1. GaNi₇As₂ [No. 139], (118) face: PET-MAD adsorption energy of intact H₂ from a machine-learned potential, with geometries optimized by the same potential -0.58 eV